Simulation summary

| Formula | Space group | Case | Method | Remark | Result |
|---|---|---|---|---|---|
| InP | P63mc, no. 186 | cleavage along the (10-10) plane, hexagonal wurtzite | r2SCAN meta-GGA | this method missed its lab check; leaves out plastic flow and lattice trapping | lowest mode-I Griffith critical stress intensity K_G among all crack-front directions 0.344 MPa m^0.5; mode I critical stress intensity factor from the Griffith criterion, maximized over crack-front directions 0.349 MPa m^0.5 |
| [Ce(C2H6O7P2)(OH)(H2O)5]+ (solvent: water) | - | dodecahedral, singlet, ligand bound by 2 phosphoryl O, protonated at alcohol O and phosphoryl O ×2; ligand, in any protonation state: 1-hydroxyethane-1,1-diphosphonate | B3LYP-D4/C-PCM with no outer waters | - | highest harmonic frequency 3826 1/cm |
| c-BN | - | Ni_B, net magnetization 2 μB (q = -1), 1 μB (q = -2) | HSE06 hybrid DFT | such values missed their lab check | reorganisation energy λ for q = -1, starting at the q = -2 equilibrium geometry 0.45 eV; S_HR in charge state -1, from the geometry of charge state -2 4.8; effective vibrational energy ħΩ of the charge -1 state along the -1/-2 configuration coordinate 78 meV; reorganisation energy λ for q = -2, starting at the q = -1 equilibrium geometry 0.43 eV; S_HR in charge state -2, from the geometry of charge state -1 4.6; effective vibrational energy ħΩ of the charge -2 state along the -1/-2 configuration coordinate 76 meV |
| near-interface V_C at SiO2/4H-SiC(11-20) | - | 2.3 Å into the 4H-SiC from interface 1, at a site bonded to 4 Si, Fermi level at the VBM of 4H-SiC, against graphite | r2SCAN meta-GGA | one site in one model; involves a charge that breaks a bond of the interface's own; not checked against measurements | E_form(q = -1) 4.79 eV; E_form(q = -2) 7.52 eV |
| ferroelectric orthorhombic HfO2 | - | nearest-neighbor Si_Hf–Y_Hf pair, charge -1, C1 symmetry, local vibrational mode: the highest of 3, mainly a stretch of O-Si | r2SCAN meta-GGA | its lab check passed, but had no case like this | harmonic frequency ω 841 1/cm; harmonic wavenumber for ²⁸Si → ³⁰Si isotopic substitution at the Si atom of the defect 838 1/cm |
| surface reaction SiH4_ads → SiH3_ads + H_ads on Ru(0001) with 6.9 × 10¹⁴ cm⁻² of preadsorbed Cl | - | slab area 1.02 × 10⁻¹⁴ cm² per cell | harmonic transition-state theory on optB88-vdW//rev-vdW-DF2 | the same calculation in rev-vdW-DF2 missed its lab check on clean surfaces' barriers | log10 of the site-normalized backward rate constant in s⁻¹ at unit coverages, 300 °C 9.8 |
| gaseous HfCl4(CO) | - | name: carbonyltetrachlorohafnium | CCSD(T)//ωB97X-D3(BJ) | not checked against measurements | vertical IP 11.65 eV; adiabatic IE 10.70 eV; VEA 0.72 eV; adiabatic electron affinity (AEA) 1.79 eV; E(neutral) − E(anion) at the anion's equilibrium geometry 2.74 eV |
| monoclinic ZrO2 | P21/c, no. 14 | nearest-neighbor Ca_Zr–N_O pair, charge state +3, 3-fold coordinated O site, C1 symmetry | RPBE at r2SCAN's lattice | the structure may be metastable in r2SCAN | average distance between the defect N atom and 2 neighboring O atoms 1.277 angstrom |
| the sublimation Al3(C6H18PSi2)3H6(s) → Al3(C6H18PSi2)3H6(g) (C6H18PSi2 has SMILES C[Si](C)(C)[P-][Si](C)(C)C) | - | molecular crystal, space group P63 | rev-vdW-DF2 | this method missed its lab check on differences between like compounds; probably too high, as the crystal has no thermal expansion or disorder | entropy change on sublimation at 298 K and 1 bar 266 J/(mol K) |
| isolated Sn adatom on H-passivated Si(111) with one H per top-layer Si atom | - | - | r2SCAN+rVV10 | - | nearest-neighbor H distance at the saddle point of the minimum-barrier hop 2.38 angstrom; transition-state height above the clean surface's topmost atom, for the lowest-barrier hop 0.79 angstrom; Bader charge at the saddle point of the lowest-barrier hop 0.27 e; size of the adatom's Hirshfeld spin moment at the activated state of the easiest hop 1.15 μB |
| amorphous Si3N4 slab bearing 4.3 NH2 and 4.3 NH per square nanometer of surface | - | etch step (*N)2(*NH)SiF + HF(g) + HF(g) → (*N)(*NH)SiF2 + *NH + HF(g) (HF breaking the Si-N back bond (to *N), with a second HF as the proton's relay), Si site with initial bond lengths Si-F 1.61 Å and Si-N 1.70, 1.78, 1.82 Å, breaking the 1.78 Å bond, 1.16 nm² cell | HSE06-D3(BJ)//r2SCAN+rVV10 | its edge-sharing tetrahedra may be unusually reactive; one patch of a glass that a learned potential made; one site of one small amorphous model; the surface is metastable, as it has a lower form | calculated E_LUMO − E_HOMO of the reacted thin slab (surface states counted, any gas product removed) 4.58 eV; E_HOMO of the reacted slab (E_vac = 0, any gas product removed) -5.47 eV; lowest unoccupied eigenvalue of the reacted slab, referenced to the vacuum level, with no gas-phase products present -0.89 eV |
| TiN(111), with a full layer of NH in the places of the next N | - | O atom (bonded to C and Al; accepting an H bond from N) of intact adsorbed AlMe2(OiPr), coverage 1.08 per nm² | r2SCAN+rVV10 | an idealized termination | internuclear distance of the oxygen-carbon bond 1.41 angstrom; internuclear distance of the oxygen-aluminum bond 1.77 angstrom; d(H···A) of the H-bond accepted from N 1.70 angstrom; vertical distance above the highest heavy atom of the adsorbate-free surface 2.4 angstrom |
| transition state of the gas-phase protolysis Al(CH3CH(CH3)O)(CH3)2 + CH3SH → Al(CH3S)(CH3)2 + CH3CH(CH3)OH | - | singlet reaction channel | ωB97X-D3(BJ) | - | interatomic distance R(H-O) of the incipient bond 1.35 angstrom; BO_Mayer(H–O) of the forming bond 0.27 |
| thermal ALD of Ni on Ni(111) from Ni(Me-amd)2, then O3 | - | doses: 10 Pa for 2 s then 100 Pa for 10 s, with 5 s purges, Me-amd: N,N'-dimethylacetamidinate | a mean-field microkinetic model on RPBE//rev-vdW-DF2 (worse than guessing on published processes) | this model missed its lab check; the growth of metal is probably false, as such processes give oxides; the model has no sink for the precursor's carbon, so any that stays limits growth; saturation is unsure, as dense layers rebuild the surface; no growth of Ni, with solid NiO favoured; that may be false, as this functional puts deposition too far uphill | net Ni growth per cycle at 100 °C 0.00 atoms/nm²; net Ni growth per cycle at 200 °C 0.00 atoms/nm² |
| α-quartz GeO2 | - | nearest-neighbor N_O–Y_Ge pair, charge 0, spin 1, about C1 symmetry, nucleus: O with 2 Ge at 1.74 Å, 3.03 Å from the atom with the most spin | HSE06 hybrid DFT | - | ¹⁷O Fermi contact term -4.12 MHz; anisotropic part b of the ¹⁷O hyperfine interaction (A∥ = a_iso + 2b) -1.07 MHz; oxygen-17 quadrupole coupling constant (QCC) -7.64 MHz; quadrupole asymmetry parameter 0.62; Voronoi spin population of the atom 0.012 electrons; integrated s spin density inside the atomic PAW sphere 0.001 electrons |
| gas-phase protolysis SiH(N(CH3)2)3 + CH3SH → Si(N(CH3)2)3(SCH3) + H2 | - | - | ωB97X-D3(BJ) | - | entropy of the singlet transition state relative to the separated reactants at 298 K and 1 bar -187.7 J/(mol K); zero-point energy correction to the activation enthalpy from separated reactants (singlet pathway) 0.7 kJ mol⁻¹ |